DFT results

reaction Ti(N(CH3)2)2Cl2* → Ti(CH3NCH2)(N(CH3)2)Cl2* + H* on Al-terminated Al3Ti(110) precovered with 2.9 N(CH3)2 per nm², lateral cell area: 1.4 nm² by harmonic transition-state theory on r²SCAN+rVV10//rev-vdW-DF2 (remark: the same calculation in rev-vdW-DF2 missed its lab check on clean surfaces' barriers; the layer rearranges into a higher form than its reference, and a lower one may exist; may include the slab's own magnetism; the program warned about an electronic state; may be too fast, as any rise to the separated fragments isn't counted) → log10 of the forward rate constant in s⁻¹ (200 °C) -0.5, log10 of the forward rate constant in s⁻¹ (300 °C) 1.9, log10 of the forward rate constant in s⁻¹ (400 °C) 3.6